Simulation summary

* Ru(0001) slab with H adatoms in threefold fcc sites at full monolayer coverage, S atom (bonded to 3 Ru of the surface) of adsorbed atomic S, coverage 0.99 × 10¹⁴ cm⁻²: r2SCAN ΔSCF on r2SCAN+rVV10 geometries S 2p3/2 XPS peak position on a Fermi-referenced binding-energy scale calibrated with one measured line 161.52 eV
* gas-phase reaction SnMe3(iBu) → SnMe3 + iBu: a collision-limit estimate on ωB97M-V//PBE0-D3(BJ) (remark: not checked against measurements) log10 of the upper limit to the high-pressure-limit rate constant (s⁻¹) at 200 °C -11.3, log10 of the upper limit to the high-pressure-limit rate constant (s⁻¹) at 300 °C -5.9, log10 of the upper limit to the high-pressure-limit rate constant (s⁻¹) at 400 °C -2.0